Computed values

PBEsol on r2SCAN geometries run on HfC in Fm-3m, dissolved Co, rich limits set by the pure elements or spontaneous vacancies, ignoring other compounds (remark: the same calculation in r2SCAN missed its lab check; this route is in doubt) finished: equilibrium activation energy of diffusion by Hf vacancies, from its most stable site (Hf-rich) = 11.64 eV, equilibrium activation energy of diffusion by C vacancies, from its most stable site (Hf-rich) = 1.99 eV, equilibrium activation energy of diffusion by Hf vacancies, from its most stable site (C-rich) = 9.27 eV, equilibrium activation energy of diffusion by C vacancies, from its most stable site (C-rich) = 4.49 eV
RPBE on r2SCAN geometries run on hafnium mononitride in Fm-3m, Ca in solid solution, rich limits from the elemental reference phases or the onset of spontaneous vacancy formation, neglecting secondary compound phases (remark: the same calculation in r2SCAN missed its lab check) finished: equilibrium activation energy of diffusion by Hf vacancies, from its most stable site (Hf-rich) = 5.14 eV, equilibrium activation energy of diffusion by Hf vacancies, from its most stable site (N-rich) = 4.38 eV